At the DFT (r2SCAN) level, TiMnN2 (I-42d) shows a modulus of elasticity in shear of 61 GPa and an E-modulus of 162 GPa.
According to r2SCAN+rVV10, Ag4Ba4Li2K2Po3Te9 (Pmm2) has a magnetic moment per atom of 0.00 μB/atom.
According to hybrid DFT (HSE06), Pr2K4Se3S4 (P2) (remark: 4f levels left out) has a calculated direct gap E_g^dir of 1.93 eV and a calculated E_gap with SO coupling of 1.64 eV.
At the r2SCAN+U level, VCrMnO6 (P2_1) shows an atomic volume of 9.7 Å^3/atom.